Formula  Symmetry  Functional  Result
Ag2GaAlSe4  No. 121  PBEsol  E_form -0.46 eV per atom
PbZnTe2  P-4m2  HSE06  atomic volume 37.2 Å³ per atom